Calculations on the reaction HfCl4 → HfCl3* + Cl* on bare amorphous HfO2 (1.19 nm² cell) with r²SCAN+rVV10 (remark: one patch of a glass that a learned potential made; other bonds change too) yield a Hf–O bond length of the newly formed bond in the product of 1.94 Å and a Cl–Hf bond length of the newly formed bond in the product of 2.39 Å.